Computed values

CaBiBO4 in C2/m
functional: DFT-r2SCAN
average of the 9 shortest interatomic distances from the Ca site: 2.599 Å

CaPdO₃ in C2/m
functional: DFT-r2SCAN
average of the 9 shortest interatomic distances from the Ca site: 2.626 Å